Computed values

Crystal; Space group; Case; Theory; Remark; Result
amorphous In-Ga-Zn oxide (In:Ga:Zn = 3:2:1); -; "In atom (bonded to 4 O; to 5 O without the defect; 2.98 Å from the defect) at an O vacancy (charge 0; the missing O was bonded to 2 In, 1 Ga and 1 Zn; nearest metals Zn at 1.7 Å, Ga at 1.7 Å, In at 2.6 Å, In at 3.0 Å and In at 3.7 Å)"; LAK on r²SCAN geometries; "such values missed their lab check, which had only other elements; a learned potential made the glass"; quadrupole coupling C_Q of ¹¹⁵In -221 MHz
reaction Ru(EtCp)(dmpd)* → Ru(EtCp)* + dmpd* on Ru(0001) precovered with 7.5 O per nm²; -; 1.59 nm² cell, dmpd: 2,4-dimethylpentadienyl; harmonic transition-state theory on optB88-vdW//rev-vdW-DF2; "the same calculation in rev-vdW-DF2 missed its lab check on clean surfaces' barriers; the path may rise further; only an estimate, as no saddle converged; may be too fast, as any rise to the separated fragments isn't counted"; "log10 of the forward rate constant in s⁻¹ (200 °C) -9.3; log10 of the forward rate constant in s⁻¹ (300 °C) -5.2; log10 of the forward rate constant in s⁻¹ (400 °C) -2.2; log10 of the reaction probability per collision from the gas (300 °C, if the layer doesn't block it) -8.9"
porous low-k organosilicate glass (SiCOH) with two methyl groups per three Si atoms (simulated as Si₂₇C₁₈O₄₅H₅₄); -; one HCl molecule; transition-state theory on PBE0-D3(BJ) on r²SCAN+rVV10 geometries; "not checked against measurements; the glass is a bond-switching model; uncertain by an order of magnitude or more; a real film may be far more permeable; in some cells a lower path may be missing, or the top is approximate, as no saddle converged, or the gas only turns or shifts at the saddle"; "log10 of the permeability in mol/(m s Pa) (dilute gas, 200 °C, median over 5 cells) -11.1; log10 of the permeability in mol/(m s Pa) (dilute gas, 400 °C, median over 5 cells) -11.7"
the aqueous cleavage of the Si-O bond of Si(NH2)2(OH)-OSiH3 (a cluster model of silicon oxynitride) by OH⁻; -; 3 further explicit waters, etchant at 1 mol/L, associative path; ωB97M-V/SMD//B3LYP-D4; this method missed its lab check; "gas-phase electronic part of the Gibbs energy barrier at 25 °C 48.1 kJ/mol; continuum solvation part of the Gibbs energy barrier at 25 °C 1.8 kJ/mol; zero-point part of the Gibbs energy barrier at 25 °C -1.7 kJ/mol; thermal enthalpy part of the Gibbs energy barrier at 25 °C -7.2 kJ/mol; entropic (-TΔS) part of the Gibbs energy barrier at 25 °C 16.9 kJ/mol"
amorphous Al₂O₃ surface bearing 7.2 OH groups per nm²; -; "reaction [C2H3O2]* + MoO2Cl2 → Cl* + [C2H3O2]MoO2Cl* at a full inhibitor layer of acetic acid (bound by AcOH + OH* → C2H3O2* + H2O; 5.4 per nm²), less one molecule per cell,, in-plane cell area 1.11 nm²"; ωB97M-V//r²SCAN+rVV10; "not checked against measurements; one patch of a glass that a learned potential made; the reference layer relaxed to a lower form; the slab has a lower form"; "transition-state energy (relative to the separated reactants) 0.23 eV; activation barrier (from the adsorbed state) 1.42 eV; reaction energy (from the separated reactants to the adsorbed products) -0.25 eV"
product complex of the gas-phase silylation Ru(dmpd)2 + SiH4 → Ru(SiH3)(dmpd) + Hdmpd; -; "singlet; Hdmpd: 2,4-dimethyl-1,3-pentadiene, dmpd: 2,4-dimethylpentadienyl"; ωB97X-D3(BJ); -; "H-C distance (bond that the reaction forms) 1.10 Å; H-C Mayer bond order (bond that the reaction forms) 0.95"
B on the Si site at the (131) twin boundary in C54 TiSi₂; -; 1 solute atom per 0.73 nm², axes chosen with a < b < c; r²SCAN; not checked against measurements; segregation energy from a substitutional site in bulk TiSi2 (negative if bound) (most stable site) -1.08 eV
Al(N(CH3)2) adsorbed on Al/Ni-terminated NiAl(110) precovered with 6.4 O per nm²; -; slab cell with a surface area of 0.94 nm²; rev-vdW-DF2; the search may have missed a lower arrangement of the layer; "shortest bond from adsorbate Al to surface Ni 2.54 Å; shortest bond from adsorbate Al to surface Al 2.67 Å; Al-N bond length within the adsorbate 1.77 Å; C-N bond length within the adsorbate 1.45 Å"
low-density a-InGaZnO₄ (ρ = 4.75 g/cm³); -; "Ga atom (bonded to 4 O; 3.76 Å from the defect) at an O vacancy (charge +2; the missing O was bonded to 2 In and 1 Ga; nearest metals Ga at 2.0 Å, In at 2.4 Å, Zn at 2.8 Å, Ga at 2.8 Å and In at 2.8 Å)"; LAK on r²SCAN geometries; "such values missed their lab check; a learned potential made the glass; includes a lasting rearrangement of the glass"; quadrupole coupling C_Q of ⁷¹Ga 19.7 MHz
pristine Mo(110); -; "tricarbonyl(cycloheptatriene)molybdenum adsorbed on a full inhibitor layer of pyridine (bound by pyridine → C5H4N* + ½ H2; 4.6 per nm²), less one molecule per cell,, in-plane cell area 1.54 nm²"; r²SCAN+rVV10; -; "shortest distance from the molecule's C to an inhibitor's H 2.65 Å; height of the precursor's Mo above the undisturbed layer's top heavy atom 2.9 Å; net Bader charge of the adsorbed molecule -0.05 e"
wurtzite GaN; P63mc; vacancy of Ga next to a vacancy of N, charge -1, spin 1/2, about C1 symmetry, nucleus: Ga with 4 N at 1.92 to 1.96 Å, 1.92 Å from the atom with the most spin, the lower in isotropic coupling's size of 2 such; r²SCAN on HSE06 geometries; -; "quadrupole coupling eQVzz/h of ⁶⁹Ga 13.5 MHz; net spin on the atom (in its Voronoi cell) -0.007 electrons"
2-atom Ta cluster on α-cristobalite SiO₂(101) at 4.9 F nm⁻²; -; lowest-energy 2D structure, lying flat; r²SCAN+rVV10; -; "shortest Ta-Ta distance within the cluster 2.32 Å; shortest distance to a surface F atom 2.12 Å; net Bader charge on the cluster 0.99 e; net Hirshfeld spin moment on the cluster 0.0 μB; adhesion energy against the free cluster frozen in this shape (positive if bound) 2.08 eV"